LiVF6 (space group P21/c); PBE+U; unit cell dimension a: 5.355 Å; lattice parameter b: 5.428 Å; length of lattice vector c: 9.317 Å; lattice angle β of the conventional cell: 125.1 °
C6 Hf1 Nb1 Ta4 (space group P3m1, No. 156), +1.2% uniaxial strain along [11-20]; DFT-PBEsol; unit cell dimension a: 3.163 Å; length of lattice vector c: 15.44 Å; calculated density: 13.16 g/cm³; average nearest-neighbour interatomic distance: 2.223 Å; distance from hafnium to the closest atom in its first coordination shell: 2.266 Å; distance from Hf to its farthest first-shell neighbor: 2.289 Å
Al3 In1 N4 (space group P63mc, No. 186), +1% biaxial strain in the (0001) plane; DFT-PBEsol; unit cell dimension a: 6.482 Å; length of lattice vector c: 5.160 Å; calculated density: 4.454 g/cm³; average nearest-neighbour interatomic distance: 1.937 Å; distance from indium to the closest atom in its first coordination shell: 2.126 Å; distance from In to its farthest first-shell neighbor: 2.182 Å
C7 Si6 Sn1 (space group R3m, No. 160), +3% biaxial strain in the (0001) plane; DFT-r2SCAN; unit cell dimension a: 3.243 Å; length of lattice vector c: 53.98 Å; calculated density: 3.762 g/cm³; average nearest-neighbour interatomic distance: 1.901 Å; distance from carbon to the closest atom in its first coordination shell: 1.845 Å; distance from C to its farthest first-shell neighbor: 2.071 Å
corundum-type In2O3 (space group R-3c, No. 167), -1.5% uniaxial strain along [0001]; DFT-PBEsol; unit cell dimension a: 5.529 Å; length of lattice vector c: 14.30 Å; calculated density: 7.306 g/cm³; average nearest-neighbour interatomic distance: 2.126 Å; distance from indium to the closest atom in its first coordination shell: 2.126 Å; distance from In to its farthest first-shell neighbor: 2.253 Å; vs experiment: unstrained In2O3 (rhombohedral, R-3c): a = 5.478, c = 14.51 Å, density = 7.31 g/cm³
KBiHf2Se6 (space group P4/mmm); DFT-PBE; unit cell dimension a: 5.279 Å; length of lattice vector c: 10.19 Å; calculated density: 6.310 g/cm³; average nearest-neighbour interatomic distance: 2.788 Å
Al2 Mo1 N4 W1 (space group P3m1, No. 156), +1.5% uniaxial strain along [0001]; DFT-PBEsol; unit cell dimension a: 2.964 Å; length of lattice vector c: 23.34 Å; calculated density: 7.288 g/cm³; average nearest-neighbour interatomic distance: 1.907 Å; distance from aluminum to the closest atom in its first coordination shell: 1.843 Å; distance from Al to its farthest first-shell neighbor: 1.905 Å
TaW3N4 (space group Amm2); DFT-PBE; unit cell dimension a: 2.893 Å; lattice parameter b: 5.803 Å; length of lattice vector c: 10.02 Å; calculated density: 15.57 g/cm³; average nearest-neighbour interatomic distance: 2.205 Å; distance from nitrogen to the closest atom in its first coordination shell: 2.200 Å